DFT results

| Formula | Space group | System | Method | Remark | Result |
|---|---|---|---|---|---|
| Ru2CuO6 | No. 136 | neutral hydrogen interstitial, pure-element reservoirs, 36-atom supercell | r2SCAN | - | defect formation energy -0.91 eV |
| Ca3Ag7Zn2 | No. 12 | neutral zinc vacancy, cell size N_atoms = 36 | r2SCAN+D3(BJ)-ATM | - | density of states within about 0.4 eV of the Fermi level 0.452 states/eV per atom |
| Ba2SiO2S2 | No. 11 | (010) surface, thickness t = 12.1 Å | HSE06 | - | calculated band gap 4.41 eV |
| Ba4CaZn | No. 123 | (101) surface, thickness t = 8.0 Å | LDA | doubtful: it includes the strain energy of another functional's geometry | surface energy 0.49 J/m² |